Simulation summary

compound & space group & case & method & remark & IP [eV] \\
\hline
Sr$_{2}$Ca$_{2}$Bi$_{2}$S & I4/mmm & (100)-oriented surface, d$_{slab}$ = 10.3 Å & WC & - & 2.81 \\
CdGaSbTe & R3m & (11$\bar{2}$0)-oriented surface, d$_{slab}$ = 8.8 Å & DFT (PBEsol) & - & 4.95 \\
CdHg$_{4}$SeTe$_{4}$ & Imm2 & (010)-oriented surface, d$_{slab}$ = 9.1 Å & HISS & - & 5.71 \\
MgZn3Se3Te & P3m1 & (11-20) surface, 10.3 Å film & DFT (PBEsol) & - & 5.40 \\
BaZnSn & P6$_{3}$/mmc & (11$\bar{2}$0)-oriented surface, d$_{slab}$ = 4.6 Å & r²SCAN+SOC & - & 3.08 \\
Ga$_{4}$N$_{2}$PAs & Cm & (010)-oriented surface, d$_{slab}$ = 3.5 Å & hybrid DFT (HSE06) & - & 5.99 \\
BaSr$_{3}$S$_{4}$ & P4/mmm & (110)-oriented surface, d$_{slab}$ = 9.1 Å & HISS & - & 5.26 \\
Bi$_{2}$Se$_{3}$ (bismuth(III) selenide) & R$\bar{3}$c & (0001)-oriented surface, d$_{slab}$ = 9.7 Å & DFT (PBEsol) & - & 4.76 \\
tetragonal magnesium fluoride & - & (110)-oriented surface, d$_{slab}$ = 13.1 Å & hybrid DFT (HSE06) & - & 10.53 \\
Rb$_{3}$RhH$_{6}$ & Fm$\bar{3}$m & (110)-oriented surface, d$_{slab}$ = 9.1 Å & hybrid DFT (HSE06) & - & 4.70 \\
CaSn$_{2}$Te$_{3}$ & - & (001) slab, ~13 Å slab cut parallel to {110} of the cubic parent structure, with S occupying the outermost Te sites & HISS & - & 5.45 \\
CuBSSe & Cc & (010)-oriented surface, d$_{slab}$ = 10.8 Å & DFT (r2SCAN) & - & 5.34 \\
CaMg2S3 & P-3m1 & (10-10) surface, 9.8 Å film & revTPSS & - & 4.26 \\
CsCNSe & Pnma & (100)-oriented surface, d$_{slab}$ = 8.1 Å & hybrid DFT (HSE06) & - & 5.93 \\
monoclinic Mo₂SSeTe₂ & C2/m & nanosheet, 2 ML & DFT (r2SCAN) & - & 4.13 \\
KCd$_{2}$F$_{5}$ & Immm & (100)-oriented surface, d$_{slab}$ = 8.7 Å & HISS & - & 8.76 \\
CaTl$_{2}$Br$_{4}$ & C2/m & (100)-oriented surface, d$_{slab}$ = 12.2 Å & HISS & - & 7.16 \\
Bi$_{2}$STeI$_{2}$ & - & S$_{\mathrm{Te}}^{×}$ defect in a sheet, cell size N$_{atoms}$ = 36 & AM05 & doubtful & 6.04 \\
HfSn2S2Se4 & - & sheet & vdW-DF3-opt1 & - & 6.08 \\
SrCa4S5 & C2/m & (100) surface, 5.8 Å film & hybrid DFT (HSE06) & - & 4.61 \\
TeAsCl & - & V$_{\mathrm{Cl}}^{×}$ defect in a sheet, cell size N$_{atoms}$ = 36 & SCAN+rVV10 & doubtful & 5.70 \\
Rb$_{2}$LiIrH$_{6}$ & P$\bar{3}$m1 & (11$\bar{2}$0)-oriented surface, d$_{slab}$ = 8.9 Å & DFT (PBEsol) & - & 4.17 \\
CsLuTe$_{2}$ & R$\bar{3}$m & (11$\bar{2}$0)-oriented surface, d$_{slab}$ = 6.6 Å & EV93 & - & 3.50 \\
AgCo$_{2}$NiF$_{8}$ & - & (010) slab, ca. 10 Å thick, in the ordered crystal's own setting & HISS & not the ground state & 7.51 \\
Ac$_{2}$S$_{2}$Te & P$\bar{3}$m1 & (11$\bar{2}$0)-oriented surface, d$_{slab}$ = 7.3 Å & DFT (r2SCAN) & - & 4.16 \\
In$_{2}$Al$_{3}$P$_{4}$Sb & Cm & (010)-oriented surface, d$_{slab}$ = 8.2 Å & HISS & - & 6.09 \\
In$_{4}$GaAs$_{3}$Sb$_{2}$ & Cm & (010)-oriented surface, d$_{slab}$ = 8.7 Å & hybrid DFT (HSE06) & - & 5.12 \\
Pb$_{3}$CdS$_{2}$Se$_{2}$ & R$\bar{3}$m & (10$\bar{1}$0)-oriented surface, d$_{slab}$ = 6.0 Å & N12 & - & 4.50 \\
Cs$_{2}$PoAt$_{6}$ & Fm$\bar{3}$m & (111)-oriented surface, d$_{slab}$ = 13.8 Å & HISS & - & 6.25 \\
GdS$_{2}$ (gadolinium disulfide) & P2$_{1}$/c & (001)-oriented surface, d$_{slab}$ = 15.5 Å & DFT (r2SCAN) & - & 5.29 \\
HfTiSSe3 & Pm & sheet, 3 layers & HISS+SOC & doubtful: this k-mesh is coarse for a metal & 6.03 \\
Sc$_{4}$GaN$_{5}$ & Immm & (010)-oriented surface, d$_{slab}$ = 8.9 Å & hybrid DFT (HSE06) & - & 4.35 \\